First-principles data

Task: estimate the HSE06 hybrid DFT result for the (010) surface of NiAgSe3 in C2/m (5.8 Å film) (remark: doubtful: it includes the strain energy of another functional's geometry).
Answer: specific surface energy 0.57 J/m^2

Task: estimate the HSE06 hybrid DFT result for a neutral Pt vacancy in Pt2Pd5 in C2/m (28-atom cell).
Answer: N(E) within ~0.4 eV of EF 1.209 states/eV per atom

Q: What does SOGGA give for Nb₃Mo in #123?
A: The theoretical Eg is 0.00 eV.

Q: What does DFT (PBEsol) give for a (100) film of InSnBi (about 9 Å thick, with Au for the outermost In)?
A: The WF is 4.32 eV.

Task: estimate the DFT (PBEsol) result for the (110) surface of TaPd2Zn in P4/mmm (6.0 Å film).
Answer: WF 4.48 eV

Q: What does DFT-LDA give for Ti₂CoGa(110) surface in #123 (5.9 Å film)?
A: The N(E) within ~0.2 eV of EF is 0.867 states/eV per atom.

Q: What does r2SCAN meta-GGA give for Sc₂Ni₂Si(100) surface in #71 (5.8 Å film)?
A: The WF is 3.98 eV.

Task: estimate the HSE06 hybrid DFT result for the (100) surface of Sc3CAs in Cmcm (7.1 Å film).
Answer: theoretical Eg 0.00 eV

Q: What does DFT (PBEsol) give for Bi substituting for Nb in NbRu2Al in Fm-3m (12.5% Bi)?
A: The N(E) within ~0.4 eV of EF is 0.115 states/eV per atom.

Task: estimate the BLYP result for SrAu₂SnSeS₃ in #1.
Answer: theoretical Eg 0.87 eV

Task: estimate the optB88-vdW result for Co4Ni2Al9 in R3.
Answer: N(E) within ~0.4 eV of EF 0.619 states/eV per atom

Q: What does HSE06@PBE give for cubic RbCdF3 in Pm-3m?
A: The theoretical Eg is 5.09 eV.

Task: estimate the r2SCAN meta-GGA result for yttrium replacing titanium (Y_Ti) in TiCoSi in #157 (1 in 9).
Answer: N(E) within ~0.4 eV of EF 0.630 states/eV per atom

Task: estimate the r2SCAN meta-GGA result for Li substituting for Zn in Sr4Zn in I4/mmm (1 in 5).
Answer: ΔE_sub 0.38 eV

Q: What does HSE06 hybrid DFT give for Mg₄Co(001) surface in #15 (15.6 Å film)?
A: The N(E) within ~0.2 eV of EF is 0.337 states/eV per atom, the spin polarization around the Fermi energy is -1.72 % and the largest atomic spin magnetic moment is 1.734 μB.

Q: What does PBEsol+SOC give for K₂AgCoH₆ in #164?
A: The theoretical largest Eg near the Fermi energy is 1.579 eV and the theoretical electronic gap between occupied and empty levels is 1.579 eV.

Task: estimate the r²SCAN+SOC result for the (11-20) surface of CuGePSe in R3m (5.8 Å film).
Answer: N(E) within ~0.2 eV of EF 0.484 states/eV per atom

Q: What does r2SCAN meta-GGA give for BaYCuSe₃ in #11?
A: The bulk elastic modulus is 48 GPa.

Task: estimate the r2SCAN meta-GGA result for Ti₅In(101̄0) surface in #189 (8.7 Å film).
Answer: WF 3.09 eV

Task: estimate the r2SCAN meta-GGA result for neutral magnesium on the gold site (Mg_Au) in Mg₇Au₂In in #139 (50-atom cell, from the pure elements).
Answer: energy of formation 2.54 eV

Task: estimate the HSE06 hybrid DFT result for Na substituting for Sr in SrAg5 in F-43m (1 in 4) (remark: doubtful: it includes the strain energy of another functional's geometry).
Answer: ΔE_sub 0.81 eV

Task: estimate the r2SCAN meta-GGA result for the (001) surface of CaIrGa4 in Pmma (6.9 Å film).
Answer: mean NN distance 2.630 Å, height difference between the highest and lowest nuclei in the film 5.202 Å and shortest interatomic distance 2.420 Å

Task: estimate the PET-MAD-S 1.6 (machine-learned potential) result for Fr₂BiF₆(101̄0) surface in #164 (11.4 Å film).
Answer: specific surface energy 0.57 J/m^2

Task: estimate the r²SCAN+D3(BJ) result for magnesium replacing antimony (Mg_Sb) in BiSbAs₂ in #160 (1 in 7).
Answer: N(E) within ~0.4 eV of EF 0.147 states/eV per atom